First-principles data

Calculations on a near-interface oxygen vacancy in the a-Al₂O₃/ZnO(11-20) stack (distance to interface 2 = 5.3 Å, in a-Al₂O₃, Al coordination number 3) with r2SCAN (remark: one site in one model; one charge is only metastable; a nearby site is lower; a lower state of another sort isn't counted; not converged with the cell's size; a lower structure may be missing; the same calculation in HSE06 missed its lab check) yield a defect transition level (+2/+1) above EV of ZnO of 3.48 eV and a defect transition level (+2/0) above EV of ZnO of 2.59 eV.